formula  symmetry  case  functional  remark  formation energy [eV]
SnPtSe4  P-3m1  neutral Sn_{Se} center (next to 3 Pt), 24-atom cell, from the pure elements  DFT-r2SCAN  doubtful: it includes the strain energy of another functional's geometry  0.83
YSc3In2N6  Pmm2  neutral N_{i} center, 24-atom cell, from the pure elements  DFT-PBE  -  2.38
β-Si3N4  P6_3/m  neutral v_{N} center (site 1 of 2), 42-atom cell, Si-rich  AM05  doubtful: it includes the strain energy of another functional's geometry  3.59
ordered Ga0.5Al0.5Sb  C2/m  neutral H_{i} center, 32-atom cell, from the pure elements  MACE-MPA-0 (machine-learned potential)  -  0.32